Simulation summary

crystal; method; energy relative to the body-centred cubic (bcc) structure [meV/atom]
hexagonal close-packed Ti; PET-OMat-S (machine-learned potential); -101.4